First-principles data

## CoAl4 (I4/m)
PBEsol results
remark: without LO-TO splitting
highest-frequency Γ mode without LO–TO splitting: 396 cm⁻¹